Simulation summary

1. pristine α-Al₂O₃(0001), C atom (in C9H24HfN3; bonded to 3 H and C; 2.9 Å above the adsorbate-free surface's top heavy atom) of the adsorbed product of the step Hf(NEtMe)4 → Hf(NEtMe)3* + NEtMe*, adsorption density 0.73 nm⁻²: PBEsol ΔSCF on r2SCAN+rVV10 geometries (remark: not checked against measurements; the product may have lower forms) C 1s core-level shift (CLS) relative to the C atom with 3 H and one C as nearest neighbors in the free Hf(NEtMe)4 molecule -1.13 eV
2. pristine AlN(10-10), C atom (in C2H6Al; bonded to 3 H and Al, and to Al of the surface) of reacted AlMe3 (split into C2H6Al (on Al and N) and CH3 (on Al)), adsorption density 1.08 nm⁻²: HSE06 ΔSCF on r2SCAN+rVV10 geometries (remark: not checked against measurements; other products may be lower) C 1s XPS chemical shift vs. gas-phase Al(CH3)3 (its C bonded to 3 H and Al) -0.52 eV
3. amorphous HfO2 with 6.7 OH per nm², C atom (bonded to H, O and 2 C) of intact adsorbed AlMe2(OiPr), coverage 0.84 per nm²: r2SCAN ΔSCF on r2SCAN+rVV10 geometries (remark: not checked against measurements; one small patch, and a learned potential made the glass) C 1s binding energy shift relative to C bonded to H, O and 2 C in gas-phase AlMe2(OiPr) -1.11 eV, initial-state part of the C 1s shift (relative to C bonded to H, O and 2 C in gaseous AlMe2(OiPr)) 0.07 eV, final-state (screening) part of the C 1s shift (relative to C bonded to H, O and 2 C in gaseous AlMe2(OiPr)) -1.18 eV
4. bare Si(100) p(2×2) surface with tilted dimers, C atom (bonded to 2 H, C and Al; C-C 1.52 Å, C-Al 2.03 Å) of intact adsorbed AlEt3, adsorption density 0.85 nm⁻²: r2SCAN ΔSCF on r2SCAN+rVV10 geometries (remark: not checked against measurements; at best metastable, as a reacted form is lower) C 1s binding energy minus that of C with bonds to 2 H, C and Al in triethylaluminium vapour -1.33 eV, initial-state part of the C 1s shift (relative to C bonded to 2 H, C and Al in gaseous AlEt3) 1.01 eV, final-state (screening) part of the C 1s shift (relative to C bonded to 2 H, C and Al in gaseous AlEt3) -2.34 eV